First-principles data

Task: estimate the DFT-r2SCAN result for NaCN2H (Pbcm).
Answer: shear elastic modulus 16.5 GPa, elastic modulus 41.9 GPa, Poisson ratio 0.27, ρ_calc 1.84 g cm⁻³, hydrostatic bulk modulus 28.5 GPa and universal anisotropy index A^U 0.56

Q: What does DFT-r2SCAN give for La2Zn5Sn (Cmcm)?
A: The shear elastic modulus is 43.2 GPa, the elastic modulus is 108 GPa, the Poisson ratio is 0.25, the ρ_calc is 6.96 g cm⁻³, the hydrostatic bulk modulus is 70.8 GPa and the universal anisotropy index A^U is 0.22.

Task: estimate the DFT-r2SCAN result for Ba6Sr5Ca (Immm, No. 71).
Answer: shear elastic modulus 6.8 GPa, elastic modulus 16.7 GPa, Poisson ratio 0.23, ρ_calc 2.97 g cm⁻³, hydrostatic bulk modulus 10.4 GPa and universal anisotropy index A^U 1.6

Q: What does DFT-r2SCAN give for cesium aluminate (CsAlO2) (Fd-3m, No. 227)?
A: The shear elastic modulus is 52.9 GPa, the elastic modulus is 135 GPa, the Poisson ratio is 0.28, the ρ_calc is 4.75 g cm⁻³, the hydrostatic bulk modulus is 102 GPa and the universal anisotropy index A^U is 1.8.

Q: What does DFT-r2SCAN give for Ba3ScTa2O9 (P-3m1, No. 164)?
A: The shear elastic modulus is 99.1 GPa, the elastic modulus is 249 GPa, the Poisson ratio is 0.26, the ρ_calc is 7.67 g cm⁻³, the hydrostatic bulk modulus is 170 GPa and the universal anisotropy index A^U is 0.04.

Q: What does DFT-r2SCAN give for ordered W0.5Mo0.5Co3 (P-6m2, No. 187)?
A: The shear elastic modulus is 128 GPa, the elastic modulus is 326 GPa, the Poisson ratio is 0.28, the ρ_calc is 11.4 g cm⁻³, the hydrostatic bulk modulus is 243 GPa and the universal anisotropy index A^U is 0.14.

Task: estimate the r²SCAN+rVV10 result for ZrBi2 (Pnnm, No. 58).
Answer: shear elastic modulus 44.2 GPa, elastic modulus 111 GPa, Poisson ratio 0.26, ρ_calc 10.5 g cm⁻³, hydrostatic bulk modulus 77.8 GPa and universal anisotropy index A^U 0.16

Q: What does DFT-r2SCAN give for Sc2MgRh4Ga (P4/mmm)?
A: The shear elastic modulus is 74.7 GPa, the elastic modulus is 194 GPa, the Poisson ratio is 0.30, the ρ_calc is 8.14 g cm⁻³, the hydrostatic bulk modulus is 159 GPa and the universal anisotropy index A^U is 0.00.

Task: estimate the DFT-r2SCAN result for Y4SiPSe2 (P2/m).
Answer: shear elastic modulus 53.6 GPa, elastic modulus 131 GPa, Poisson ratio 0.22, ρ_calc 4.92 g cm⁻³, hydrostatic bulk modulus 78.8 GPa and universal anisotropy index A^U 0.50

Q: What does DFT-r2SCAN give for ZrRh4Zn2Ga (P4/mmm, No. 123)?
A: The shear elastic modulus is 82.4 GPa, the elastic modulus is 217 GPa, the Poisson ratio is 0.32, the ρ_calc is 10.2 g cm⁻³, the hydrostatic bulk modulus is 198 GPa and the universal anisotropy index A^U is 0.25.

Q: What does r²SCAN+rVV10 give for Li2TeO3 (C2/c)?
A: The shear elastic modulus is 22.5 GPa, the elastic modulus is 53.0 GPa, the Poisson ratio is 0.18, the ρ_calc is 3.99 g cm⁻³, the hydrostatic bulk modulus is 22.1 GPa and the universal anisotropy index A^U is 1.8.

Q: What does DFT-r2SCAN give for Y2SnN (P63/mmc)?
A: The shear elastic modulus is 61.5 GPa, the elastic modulus is 153 GPa, the Poisson ratio is 0.24, the ρ_calc is 6.20 g cm⁻³, the hydrostatic bulk modulus is 99.4 GPa and the universal anisotropy index A^U is 0.01.